Computed values

Calculations on an O atom (bonded to 2 Ga and 2 Zn; 3.76 Å from the defect) at interstitial H (charge +1; as a hydroxyl; nearest metals Zn at 2.5 Å, Ga at 2.5 Å, Ga at 2.6 Å, Zn at 2.6 Å and Ga at 2.7 Å) in amorphous mixed oxide of indium, gallium and zinc in the atomic proportions 1:4:1 with HSE06 on r²SCAN geometries (remark: such values missed their lab check; a learned potential made the glass) yield a ¹⁷O quadrupole coupling constant (C_Q) of -2.05 MHz.